Computed values

[transition-state theory on RPBE with r²SCAN+rVV10's prefactor] one Ag atom adsorbed on the Cu(111) slab with an applied equibiaxial tensile strain of 1.5% (remark: not checked against measurements; only a scale, as the barrier is under 3 kT): rate per path of hopping in the easiest direction (25 °C) = 2.6e+11 s⁻¹, rate per path of hopping in the easiest direction (100 °C) = 3.5e+11 s⁻¹, rate per path of hopping in the easiest direction (250 °C) = 5.1e+11 s⁻¹, rate per path of hopping in the easiest direction (400 °C) = 6.3e+11 s⁻¹